Calculated properties

## BiAu₅S₄ [P1̄, no. 2]
DFT-r2SCAN results
lattice constant a: 4.279 Å
lattice constant b: 7.665 Å
lattice constant c: 7.688 Å
density: 9.307 g/cm³
mean distance to the nearest neighbour: 2.370 Å
shortest distance between two atoms: 2.306 Å

## Ru₇Nb₆Ta [C2/m, no. 12]
DFT-r2SCAN results
lattice constant a: 18.57 Å
lattice constant b: 4.387 Å
lattice constant c: 5.457 Å
density: 10.84 g/cm³
mean distance to the nearest neighbour: 2.618 Å
β of the conventional cell: 94.62 °

## NbSe5, Te substituting for Se (next to 1 Nb and 2 Se) in a sheet, 1 in 30
DFT-PBEsol results
lattice constant a: 3.467 Å
lattice constant b: 12.54 Å
height between the outermost atoms: 4.782 Å
mean distance from the doped site to its 3 nearest neighbours: 2.721 Å
change in area per atom: 1.074 %

## trirutile-type Ta₂NiO₆, Ru at the Ni position, 1 of 4 replaced
DFT-r2SCAN results
lattice constant a: 4.761 Å
lattice constant c: 9.020 Å
mean distance from the doped site to its 6 nearest neighbours: 2.093 Å
change in volume per atom: 0.717 %

## PtZrS₃Te [P3m1, no. 156], Sb at the Pt position, 1 of 4 replaced
r2SCAN+rVV10 results
lattice constant a: 3.712 Å
lattice constant c: 11.82 Å
mean distance from the doped site to its 6 nearest neighbours: 2.736 Å
change in volume per atom: 2.215 %

## Sn₃TaS₈ [C2/m, no. 12]
r2SCAN+D3(BJ) results
lattice constant a: 13.36 Å
lattice constant b: 3.579 Å
lattice constant c: 12.85 Å
density: 4.875 g/cm³
mean distance to the nearest neighbour: 2.515 Å
β of the conventional cell: 118.4 °

## Ni₁₂Gd₂As₇ [P6̄, no. 174], Ba at the Gd position (18-fold site), 1 of 4 replaced
DFT-PBEsol results
lattice constant a: 9.288 Å
lattice constant c: 3.837 Å
mean distance from the doped site to its 18 nearest neighbours: 3.154 Å
change in volume per atom: 2.051 %

## Al₅W [P6₃22, no. 182]
DFT-r2SCAN results
lattice constant a: 4.869 Å
lattice constant c: 8.832 Å

## RbLiZnO2 [I-4m2]
DFT-HSE06 results
lattice constant a: 3.500 Å
lattice constant c: 11.58 Å
density: 4.441 g/cm³
mean distance to the nearest neighbour: 2.221 Å
shortest distance between two atoms: 1.987 Å

## Ir₈Nb [I4/mmm, no. 139]
DFT-r2SCAN results
lattice constant a: 8.214 Å
lattice constant c: 3.873 Å
density: 20.73 g/cm³
mean distance to the nearest neighbour: 2.722 Å
shortest distance between two atoms: 2.709 Å

## zircon VGdO₄, Bi at the vanadium position, 1 of 6 replaced
DFT-PBEsol results
lattice constant a: 7.230 Å
lattice constant c: 6.407 Å
mean distance from the doped site to its 4 nearest neighbours: 1.973 Å
change in volume per atom: 3.038 %

## Ta₃HfC₃ [R3m, no. 160], W at the Ta position (site 3 of 3), 1 of 12 replaced
DFT-r2SCAN results
lattice constant a: 3.146 Å
lattice constant c: 30.82 Å
mean distance from the doped site to its 3 nearest neighbours: 2.167 Å
change in volume per atom: -0.756 %